DFT results

| Crystal | Space group | System | Functional | Remark | Result |
|---|---|---|---|---|---|
| Ru2RhCo5 | P3m1 | - | GGA-PBEsol | doubtful | formation energy 0.10 eV/atom |
| Sc6Se5S | C2/m | (010) surface, 5.7 Å film | SevenNet-l3i5 (machine-learned potential) | - | surface energy 0.64 J/m2 |